Calculations on Ag3MnI2Cl6 (C2/m, monoclinic) with r2SCAN+U+rVV10 yield a states at Fermi level with spin-orbit coupling of 0.42 per eV per atom.

With r²SCAN, we obtain for SrAu5In (I-4m2, tetragonal) a states at Fermi level with spin-orbit coupling of 0.25 per eV per atom.